Calculated properties

[rev-vdW-DF2] WMoIrAl (space group Pmmm, No. 47) (remark: doubtful: it includes the strain energy of another functional's geometry): formation energy per atom = -0.23 eV/atom
[LDA] La2MgScNi4Ga4 (space group C2/m, No. 12) (remark: doubtful: it includes the strain energy of another functional's geometry): formation energy per atom = -0.55 eV/atom
[r2SCAN] Cs2AgSb (space group Cmcm, No. 63): formation energy per atom = -0.51 eV/atom
[r2SCAN+D3(BJ)] In3AlP3Sb (space group R3m, No. 160) (remark: doubtful: it includes the strain energy of another functional's geometry): formation energy per atom = -0.33 eV/atom
[GAM] CsRbHOCl (space group P1): formation energy per atom = -1.49 eV/atom
[r2SCAN+rVV10] LuAuO2 (space group P6_3/mmc, No. 194): formation energy per atom = -2.45 eV/atom
[rVV10] CaCdAsCl (space group R-3m, No. 166): formation energy per atom = -1.33 eV/atom
[PET-OMAD-S (machine-learned potential)] TiRh2Zn (space group Fm-3m, No. 225): formation energy per atom = -0.77 eV/atom
[OFR2] GeSi9 (space group R3m, No. 160) (remark: doubtful: it includes the strain energy of another functional's geometry): formation energy per atom = 0.01 eV/atom
[r2SCAN] Rb2SF4Br2 (space group I4/mmm): formation energy per atom = -1.83 eV/atom
[r2SCAN] Ba2LaSbO6 (space group C2/m, No. 12): formation energy per atom = -2.86 eV/atom
[HSE06] Cu2ZnIn2Se2S3 (space group Cm, No. 8): formation energy per atom = -0.67 eV/atom
[LDA] Ba5Bi2O2 (space group P4/mmm, No. 123): formation energy per atom = -1.86 eV/atom
[LDA] HfZr3O8 (space group I-42m, No. 121) (remark: doubtful: it includes the strain energy of another functional's geometry): formation energy per atom = -3.89 eV/atom
[mBEEF] Ga2Al2P3N (space group P3m1, No. 156) (remark: doubtful: it includes the strain energy of another functional's geometry): formation energy per atom = -0.50 eV/atom
[MACE-MPA-0+D3(BJ) (machine-learned potential)] NaLiBaSnO4 (space group I-4): formation energy per atom = -2.18 eV/atom
[r2SCAN] HfCuGe (space group P63/mmc): formation energy per atom = -0.48 eV/atom
[HSE06] Ag2PbGeCl6 (space group R3, No. 146): formation energy per atom = -0.85 eV/atom
[SevenNet-l3i5 (machine-learned potential)] ScCdGaAl (space group Pmmm): formation energy per atom = -0.41 eV/atom
[r2SCAN] Zn2ScPd2 (space group C2/m, No. 12): formation energy per atom = -0.66 eV/atom
[PBEsol] B2CTe (space group I-42d, No. 122): formation energy per atom = 0.45 eV/atom
[r2SCAN] RbCsSc2Te4 (space group P-6m2, No. 187): formation energy per atom = -1.48 eV/atom
[LDA] Sr3Sc2O5S (space group P4/mmm, No. 123) (remark: doubtful: it includes the strain energy of another functional's geometry): formation energy per atom = -3.33 eV/atom
[PET-OMat-S (machine-learned potential)] Ti3PtZn2 (space group P-3m1, No. 164): formation energy per atom = -0.41 eV/atom
[optB86b-vdW] HfMo2Se5Te (space group Cm) (remark: doubtful: it includes the strain energy of another functional's geometry): formation energy per atom = -0.71 eV/atom
[LAK] InLaCuGa2 (space group I-4m2, No. 119) (remark: doubtful: it includes the strain energy of another functional's geometry): formation energy per atom = -0.50 eV/atom
[PBEsol+D3] Mg2Zn2S3Se (space group P3m1): formation energy per atom = -1.11 eV/atom
[WC] Cd2Zn3Se5 (space group Imm2, No. 44) (remark: doubtful: it includes the strain energy of another functional's geometry): formation energy per atom = -0.62 eV/atom
[HSE06] Ga3Bi3Te4Se2 (space group P-1): formation energy per atom = -0.25 eV/atom
[HSE06] PbMnF6 (space group R-3): formation energy per atom = -2.48 eV/atom
[WC] Cs4BeBi2 (space group R-3m, No. 166): formation energy per atom = -0.31 eV/atom
[HSE06] Sr2PbS4 (space group P2_1/m, No. 11): formation energy per atom = -1.29 eV/atom